First-principles data

Crystal; Symmetry; System; Theory; Density [g/cm³]; Cohesive energy [eV/atom]; States at Fermi level [per eV per atom]
CaFe2P4; I4/mmm; no spin; r2SCAN meta-GGA; 4.08; 4.11; 0.474